First-principles data

(111)-oriented CsVN2 surface (space group #227) | r2SCAN | surface energy: 1.12 J/m2